Calculated properties

At the r2SCAN-D4//ωB97X-D3(BJ) level, the gas-phase dissociative electron attachment e⁻ + Ru(CO)2(tBu-dad) → Ru(CO)(tBu-dad)⁻ + CO (tBu-dad: 1,4-di-tert-butyl-1,4-diazabutadiene) (remark: not checked against measurements; a ground state's spin is unsure) shows a thermochemical threshold energy at 0 K of 1.12 eV.

At the B2GP-PLYP-D3(BJ)//ωB97X-D3(BJ) level, the gas-phase dissociative ionization e⁻ + Ni(vtms)(CO)3 → Ni(vtms)(CO)2 + CO⁺ + 2 e⁻ (vtms: vinyltrimethylsilane) (remark: not checked against measurements) shows a thermochemical threshold energy at 0 K of 15.29 eV.

According to r2SCAN-D4//ωB97X-D3(BJ), the gas-phase dissociative ionization e⁻ + NbCl4(OtBu) → NbCl3(OtBu) + Cl⁺ + 2 e⁻ (remark: not checked against measurements) has a thermochemical threshold energy at 0 K of 16.46 eV.

According to B2GP-PLYP-D3(BJ)//ωB97X-D3(BJ), the gas-phase dissociative electron attachment e⁻ + IrCp(CO)(NCMe) → Ir(CO)(NCMe)⁻ (rearranged) + Cp (NCMe: acetonitrile) (remark: not checked against measurements) has a thermochemical threshold energy at 0 K of 1.60 eV.

According to ωB97M-V//ωB97X-D3(BJ), the gas-phase dissociative ionization e⁻ + Y(NH2)(OEt)2 → Y(NH2)(OEt)⁺ + OEt + 2 e⁻ (remark: not checked against measurements; a structure keeps a stray imaginary mode) has a thermochemical threshold energy at 0 K of 10.18 eV.

According to B2GP-PLYP-D3(BJ)//ωB97X-D3(BJ), the gas-phase dissociative electron attachment e⁻ + Zr(SiH3)(NMe2)3 → Zr(SiH3)(NMe2)2⁻ + NMe2 (remark: not checked against measurements) has a thermochemical threshold energy at 0 K of 3.70 eV.

At the CCSD(T)//ωB97X-D3(BJ) level, the gas-phase dissociative electron attachment e⁻ + BCpMe2 → BMe2⁻ + Cp (remark: not checked against measurements) shows a thermochemical threshold energy at 0 K of 3.54 eV.

At the r2SCAN-D4//ωB97X-D3(BJ) level, the gas-phase ion-pair formation e⁻ + TiH(iPr)3 → TiH(iPr)2⁺ + iPr⁻ + e⁻ (remark: not checked against measurements) shows a thermochemical threshold energy at 0 K of 8.12 eV.

At the ωB97M-V//ωB97X-D3(BJ) level, the gas-phase dissociative electron attachment e⁻ + SbMe2(OiPr) → SbMe2 + OiPr⁻ (remark: not checked against measurements) shows a thermochemical threshold energy at 0 K of 1.28 eV.

According to B2GP-PLYP-D3(BJ)//ωB97X-D3(BJ), the gas-phase dissociative ionization e⁻ + Mo(vtms)(CO)4 → Mo(vtms)(CO)3 + CO⁺ + 2 e⁻ (vtms: vinyltrimethylsilane) (remark: not checked against measurements; a structure keeps a stray imaginary mode) has a thermochemical threshold energy at 0 K of 15.37 eV.

According to CCSD(T)//ωB97X-D3(BJ), the gas-phase dissociative electron attachment e⁻ + Ti(NMe2)2 → Ti(NMe2)⁻ + NMe2 (remark: not checked against measurements) has a thermochemical threshold energy at 0 K of 2.94 eV.

According to CCSD(T)//ωB97X-D3(BJ), the loss of Cl⁻ from ZrCl$_{4}$(CO) on gas-phase electron attachment to leave neutral ZrCl$_{3}$(CO) (remark: not checked against measurements) has a thermochemical threshold energy at 0 K of 1.09 eV.

At the PBE0-D3(BJ)//ωB97X-D3(BJ) level, the gas-phase dissociative electron attachment e⁻ + Cu(Me-amd)2 → Cu(Me-amd)⁻ (rearranged) + Me-amd (Me-amd: N,N'-dimethylacetamidinato) (remark: not checked against measurements) shows a thermochemical threshold energy at 0 K of 2.01 eV.

At the ωB97M-V//ωB97X-D3(BJ) level, the gas-phase dissociative ionization e⁻ + MnCp(CO)2(CNMe) → MnCp(CO)2 + CNMe⁺ + 2 e⁻ (CNMe: methyl isocyanide) (remark: the double hybrid and the other functionals disagree; a ground state's spin is unsure) shows a thermochemical threshold energy at 0 K of 13.24 eV.

According to B2GP-PLYP-D3(BJ)//ωB97X-D3(BJ), the gas-phase ion-pair formation e⁻ + VEt3(OH) → VEt2(OH)⁺ (rearranged) + C2H5⁻ + e⁻ (remark: not checked against measurements; spin-contaminated) has a thermochemical threshold energy at 0 K of 8.94 eV.

At the CCSD(T)//ωB97X-D3(BJ) level, the gas-phase dissociative ionization e⁻ + Rh(Me-amd) → Rh⁺ + Me-amd + 2 e⁻ (Me-amd: N,N'-dimethylacetamidinato) (remark: not checked against measurements; a large triples correction; a ground state's spin is unsure; spin-contaminated; an atom's spin-orbit lowering may be too small) shows a thermochemical threshold energy at 0 K of 10.47 eV.

At the r2SCAN-D4//ωB97X-D3(BJ) level, the gas-phase dissociative electron attachment e⁻ + WO2(NEt2)2 → WO2(NEt2) + NEt2⁻ (remark: not checked against measurements) shows a thermochemical threshold energy at 0 K of 3.12 eV.

According to r2SCAN-D4//ωB97X-D3(BJ), the process e⁻ + MoCl$_{5}$(NiPr$_{2}$) → MoCl$_{5}$⁻ + NiPr$_{2}$ (DEA, gas phase) (remark: not checked against measurements) has a thermochemical threshold energy at 0 K of -2.83 eV.

According to ωB97M-V//ωB97X-D3(BJ), the gas-phase ion-pair formation e⁻ + Zr(tBu)(OMe)3 → Zr(OMe)3⁺ + tBu⁻ + e⁻ (remark: not checked against measurements) has a thermochemical threshold energy at 0 K of 8.62 eV.

According to CCSD(T)//ωB97X-D3(BJ), the gas-phase ion-pair formation e⁻ + SnMe3(iPr) → SnMe3⁻ + iPr⁺ + e⁻ (remark: not checked against measurements) has a thermochemical threshold energy at 0 K of 8.53 eV.

At the r2SCAN-D4//ωB97X-D3(BJ) level, the gas-phase dissociative ionization e⁻ + SeMe(NiPr2) → Se(NiPr2)⁺ + CH3 + 2 e⁻ (remark: not checked against measurements) shows a thermochemical threshold energy at 0 K of 9.16 eV.

According to B2GP-PLYP-D3(BJ)//ωB97X-D3(BJ), the gas-phase dissociative electron attachment e⁻ + LaCp2H → LaCpH⁻ + Cp (remark: not checked against measurements) has a thermochemical threshold energy at 0 K of 3.97 eV.

At the r2SCAN-D4//ωB97X-D3(BJ) level, the gas-phase dissociative electron attachment e⁻ + CoF(iPr-amd) → CoF⁻ + iPr-amd (iPr-amd: N,N'-diisopropylacetamidinato) (remark: not checked against measurements) shows a thermochemical threshold energy at 0 K of 2.47 eV.

According to PBE0-D3(BJ)//ωB97X-D3(BJ), the gas-phase dissociative electron attachment e⁻ + Co(EtCp)(OH) → Co(OH) + EtCp⁻ (remark: not checked against measurements) has a thermochemical threshold energy at 0 K of 1.83 eV.

According to r2SCAN-D4//ωB97X-D3(BJ), the gas-phase dissociative ionization e⁻ + MoCl5(py) → MoCl5⁺ + pyridine + 2 e⁻ (py: pyridine) (remark: not checked against measurements) has a thermochemical threshold energy at 0 K of 9.99 eV.

According to PBE0-D3(BJ)//ωB97X-D3(BJ), the gas-phase ion-pair formation e⁻ + CrO2H(NMe2) → Cr(O)H(NMe2)⁺ + O⁻ + e⁻ (remark: not checked against measurements; the double hybrid and the other functionals disagree) has a thermochemical threshold energy at 0 K of 11.61 eV.

According to r2SCAN-D4//ωB97X-D3(BJ), the gas-phase dissociative ionization e⁻ + TaCl(NMe2) → TaCl + NMe2⁺ (rearranged) + 2 e⁻ (remark: not checked against measurements; a ground state's spin is unsure) has a thermochemical threshold energy at 0 K of 10.43 eV.

According to PBE0-D3(BJ)//ωB97X-D3(BJ), the gas-phase dissociative ionization e⁻ + PdF(acac) → Pd(acac)⁺ + F + 2 e⁻ (acac: acetylacetonato) (remark: not checked against measurements) has a thermochemical threshold energy at 0 K of 10.93 eV.

At the PBE0-D3(BJ)//ωB97X-D3(BJ) level, the gas-phase ion-pair formation e⁻ + Zr(OMe)3(OSiMe3) → Zr(OMe)3⁺ + OSiMe3⁻ + e⁻ (remark: not checked against measurements) shows a thermochemical threshold energy at 0 K of 8.65 eV.

According to CCSD(T)//ωB97X-D3(BJ), the gas-phase ion-pair formation e⁻ + ScEt2(NH2) → ScEt(NH2)⁺ (rearranged) + C2H5⁻ + e⁻ (remark: not checked against measurements) has a thermochemical threshold energy at 0 K of 8.74 eV.

According to r2SCAN-D4//ωB97X-D3(BJ), the gas-phase dissociative ionization e⁻ + WCl5(OSiMe3) → WCl4(OSiMe3)⁺ + Cl + 2 e⁻ (remark: not checked against measurements) has a thermochemical threshold energy at 0 K of 10.09 eV.

According to PBE0-D3(BJ)//ωB97X-D3(BJ), the gas-phase dissociative ionization e⁻ + TiCl3(hmds) → TiCl3⁺ + hmds + 2 e⁻ (hmds: bis(trimethylsilyl)amido) (remark: not checked against measurements) has a thermochemical threshold energy at 0 K of 12.65 eV.